First-principles data

When Al on the Si site paired with S on the O site in α-quartz SiO₂ (charge +2, C1 symmetry, atom: the defect's Al, with 4 O and 1 Si as neighbours) is calculated with r2SCAN, the highest single-atom vibrational wavenumber with all other atoms frozen is 657 1/cm, the Einstein wavenumber along the intermediate principal axis (all other atoms fixed) is 530 1/cm and the Einstein-oscillator wavenumber ν̃_E for one atom vibrating along its axis of smallest force constant in an otherwise rigid lattice is 288 1/cm.
We ran r2SCAN on As on N's site next to B on Ga's site in wurtzite GaN in P63mc (charge +1, Cs symmetry, atom: the defect's B, with 3 N and 1 As as neighbours) and found that its highest single-atom vibrational wavenumber with all other atoms frozen is 686 1/cm, its Einstein wavenumber along the intermediate principal axis (all other atoms fixed) is 675 1/cm and its Einstein-oscillator wavenumber ν̃_E for one atom vibrating along its axis of smallest force constant in an otherwise rigid lattice is 569 1/cm.
We ran r2SCAN on O on the C site paired with Sc on the Si site in 4H-SiC in P6₃mc (4H polytype, charge -1, Cs symmetry, atom: the defect's O, with 2 Si and 1 Sc as neighbours) and found that its highest single-atom vibrational wavenumber with all other atoms frozen is 789 1/cm, its Einstein wavenumber along the intermediate principal axis (all other atoms fixed) is 545 1/cm and its Einstein-oscillator wavenumber ν̃_E for one atom vibrating along its axis of smallest force constant in an otherwise rigid lattice is 331 1/cm.
When Al on the Y site paired with Ca on the Y site in cubic Y₂O₃ in Ia-3 (charge -1, C1 symmetry, atom: the defect's Al, with 4 O as neighbours) is calculated with RPBE at r²SCAN's lattice, the highest single-atom vibrational wavenumber with all other atoms frozen is 428 1/cm.
When O on the N site paired with O on the N site in h-BN in P6₃/mmc (at the measured lattice, charge -1, C1 symmetry, atom: the defect's O with the longer distance to its nearest B, with 2 B as neighbours) is calculated with r2SCAN, the highest single-atom vibrational wavenumber with all other atoms frozen is 763 1/cm, the Einstein wavenumber along the intermediate principal axis (all other atoms fixed) is 674 1/cm and the Einstein-oscillator wavenumber ν̃_E for one atom vibrating along its axis of smallest force constant in an otherwise rigid lattice is 385 1/cm.